First-principles data

TaO2F (Imma), Ti substituting for Ta, 1 in 8 / r2SCAN meta-GGA / substitution energy 2.43 eV
Pb₅SnSe₃Te₃ (Cm), neutral Se vacancy (VSe) (site 1 of 3), supercell size: 36 atoms / r2SCAN meta-GGA / calculated widest gap near the Fermi level 0.400 eV / calculated gap between filled and empty levels 0.400 eV
AuSn₅P₄ (I4/mmm), (100) surface, thickness t = 3.9 Å / HSE06 hybrid DFT / work function 4.73 eV
Cd₃Zn₂Se₂Te₃ (R3m), (112̄0) surface, thickness t = 4.4 Å / r2SCAN meta-GGA / electron affinity 3.34 eV